DFT results

Calculations on Al4 Co1 Pt3 (R3) with PBEsol+SOC (remark: doubtful: it includes the strain energy of another functional's geometry) yield an E$_{mix}$ (ref. PtAl and CoAl, both P213) of 21.39 meV atom⁻¹.
With GGA-PBEsol, we obtain for Co3PtAl4 (R3) an E$_{mix}$ (ref. PtAl and CoAl, both P213) of 14.21 meV atom⁻¹, a VRH Poisson's ratio of 0.303, an isotropic aggregate V$_P$ of 5.950 km s⁻¹, a transverse elastic wave velocity in the polycrystal of 3.162 km s⁻¹ and an elastic Debye temperature θ$_D$ of 453.3 K.